Compound & Case & Functional & Remark & Isotropic hyperfine constant A$_{iso}$ of ¹H [MHz] & ¹H hyperfine interaction along the principal axis of weakest coupling [MHz] & Intermediate-magnitude principal value of the ¹H hyperfine tensor [MHz] & Largest-magnitude principal value of the ¹H hyperfine tensor [MHz] \\
\hline
am-InGaZnO$_4$ & H atom (neighbours Zn at 1.97 Å (which has 4 O); nearest O at 2.06 and 2.45 Å) with the most spin in its sphere at interstitial H (charge 0; as H on metal; nearest metals Zn at 2.0 Å, Ga at 2.5 Å, Zn at 2.6 Å, Ga at 2.8 Å and Ga at 3.2 Å) & LAK on r2SCAN geometries & a learned potential made the glass; the structure isn't a minimum in HSE06; this form is never the stable one in HSE06 & 1128 & 1122 & 1129 & 1133 \\